Simulation summary

## InGaZnO4 (amorphous, quench rate = 270 K/ps), 12 O atoms (those within 4 Å of the defect) at an O vacancy holding one H (charge -1; as H on metal; the missing O was bonded to 1 In, 1 Ga and 2 Zn; nearest metals Ga at 1.9 Å, In at 2.2 Å, Zn at 2.2 Å, Zn at 2.7 Å and Zn at 3.6 Å)
DFT-r2SCAN results
remark: not checked against measurements; a learned potential made the glass; it may ionize in a larger cell; metals trap two of the electrons, and in HSE06 such forms are almost never as stable as charge +1; without the cell's charged background, about 0.2 eV higher per unit of positive charge
mean initial-state O 1s binding-energy shift (relative to the same atoms without the defect): -0.02 eV

## otherwise H-passivated Si(001)-(2×1) surface, band of the Ge-H stretch of GeH bonded to two Si (one mode per cell) at the reacting site after the step Cl* + H* → HCl(g) (with both atoms from the first of two neighbouring top atoms that aren't dimerised (SiH-Cl and GeH-H); each site atom also has an outer H), 2.4 nm² cell
rev-vdW-DF2 results
remark: the product may have lower forms
harmonic wavenumber: 1973 cm-1

## perovskite-structured SrTiO3, (001) film at +2% biaxial strain, space group Ima2, pseudocubic axes a ≤ b
DFT (LDA) results
remark: not checked against measurements; omits the quantum motion that keeps real SrTiO3 non-polar
mean polar displacement of Ti along a: 0.103 Å
mean polar displacement of Ti along b: 0.102 Å
mean polar displacement of Ti along c: 0.000 Å

## one Mo atom on unsupported monolayer h-BN with a hole formed by removing one N and its three neighbours, its 6 rim atoms replaced with O
HSE06+rVV10 on r2SCAN+rVV10 geometries results
remark: the same calculation in r2SCAN+rVV10 missed its lab check
binding energy (at its deepest site, against the free atom, positive if bound): 0.33 eV
energy relative to an adatom on the pristine sheet (at its deepest site): -0.10 eV

## adatom of tantalum on the C40 TaSi2(11-20) surface terminated by both silicon and tantalum, ideal cut, lowest-energy termination
r2SCAN + transition-state theory with r2SCAN vibrations results
remark: this method missed its lab check on pure metals' adatoms; a lower path may exist; uses lower magnetic states in which it wasn't relaxed; this ideal face wouldn't be stable in equilibrium
log10 of the defect's own diffusion coefficient in cm²/s at 300 °C (along [001]): -34.7
log10 of the surface mass-transport diffusivity δD in cm³/s at 100 °C (along [001], stoichiometric crystal): -72.7
log10 of the surface mass-transport diffusivity δD in cm³/s at 300 °C (along [001], stoichiometric crystal): -50.6
log10 of the surface mass-transport diffusivity δD in cm³/s at 400 °C (along [001], stoichiometric crystal): -44.5

## bare Ru(0001), reaction PhPO3H2 → C6H6O3P* + H* (by C-H scission; PhPO3H2 = phenylphosphonic acid), 1.01 nm² cell, gas at 10 Pa
transition-state theory on rev-vdW-DF2//r2SCAN+rVV10 results
remark: this method missed its lab check on sticking probabilities; with estimated vibrations
log10 of the rate constant of the reaction from the adsorbed state in s⁻¹ (250 °C): 6.2

## the aqueous cleavage of the Si-Ge bond of Si(GeH3)2F-GeH3 (a cluster model of SiGe) by OH⁻, 3 further explicit waters, etchant at 1 mol/L, associative path
PBE0-D3(BJ)/SMD//B3LYP-D4 results
remark: this method missed its lab check; no saddle was found, so a constrained structure stands in for it
Gibbs energy of the second transition state relative to the separated reactants (Si-Ge breaks, 25 °C): 0.9 kJ/mol

## the gas-phase ion-pair formation e⁻ + AlH3(PH3) → AlH3⁻ + PH3⁺ + e⁻
r2SCAN-D4//ωB97X-D3(BJ) results
remark: not checked against measurements
thermochemical threshold energy at 0 K: 9.77 eV